Simulation summary

HISS run on m-ZrO₂, Au substituting for Zr, M_tot = 1 μ_B at q = -2, M_tot = 0 μ_B at q = -3, metastable state at q = -2 (remark: it has rearranged away from the named sites; one vibration describes it poorly; the host also self-traps holes; such values missed their lab check) finished: 0 K emission peak width (FWHM) for capture of a VBM hole by the -3 charge state = 0.39 eV
HISS run on wurtzite GaN (P63mc), S on N's site next to interstitial H, net spin 1 μB at charge +1 and 0 μB at charge 0, in a metastable form at charge +1 (remark: one charge is never the lowest (negative U); the pair isn't bound at some charges; such values missed their lab check) finished: PL FWHM (0 K, electron capture, initial charge +1) = 0.62 eV, 0 K emission peak width (FWHM) for capture of a VBM hole by the 0 charge state = 0.47 eV
DFT-r2SCAN run on 4H-SiC, defect pair of O substituting for C and a C vacancy, C(h) and C(k) sites, total magnetization 1 μ_B (q = +3) and 0 μ_B (q = +2) (remark: one charge is never the lowest (negative U); the pair isn't bound at some charges; one charge would lose its carrier to a band; such values missed their lab check) finished: PL FWHM (0 K, electron capture, initial charge +3) = 0.42 eV
HISS run on InGaZnO4 (P2/m), Mg on Zn's site next to a vacancy of Zn, with its cations ordered, net spin 1 μB at charge -1 and 0 μB at charge -2 (remark: one charge is never the lowest (negative U); such values missed their lab check) finished: PL FWHM (0 K, electron capture, initial charge -1) = 0.51 eV
DFT-r2SCAN run on HfZrO₄ (Pc, No. 7), defect pair of Sc substituting for Hf and an O vacancy, on the O sublattice with 2 Hf and 2 Zr neighbours, average bond length 2.19 Å, total magnetization 1 μB for q = -2 and 0 μB for q = -3, in a metastable structure at q = -3 (remark: the pair isn't bound at some charges; one charge would lose its carrier to a band; the host also self-traps holes; such values missed their lab check) finished: 0 K emission peak width (FWHM) for capture of a VBM hole by the -3 charge state = 0.45 eV
DD-r²SCAN run on m-HfO₂, interstitial Ni atom, spin state with total moment 0 μB for defect charge +2 and 1 μB for defect charge +1 (remark: a lower electronic state was found; such values missed their lab check) finished: PL FWHM (0 K, electron capture, initial charge +2) = 0.65 eV
DFT-r2SCAN run on α-quartz SiO₂ (P3₂21, No. 154), defect pair of C substituting for Si and F substituting for O, M_tot = 1 μ_B at q = 0, M_tot = 0 μ_B at q = -1, metastable state at q = -1 (remark: it has rearranged away from the named sites; such values missed their lab check) finished: 0 K emission peak width (FWHM) for capture of a VBM hole by the -1 charge state = 0.81 eV
DD-r²SCAN run on beta-Ga₂O₃, Co substituting for Ga, Ga sublattice position coordinated by 6 O atoms, mean separation 2.00 Å, total spin magnetization 2 μB (charge state 0), 3 μB (charge state -1), metastable state of the 0 defect (remark: a lower electronic state was found; such values missed their lab check) finished: PL FWHM (0 K, electron capture, initial charge 0) = 0.64 eV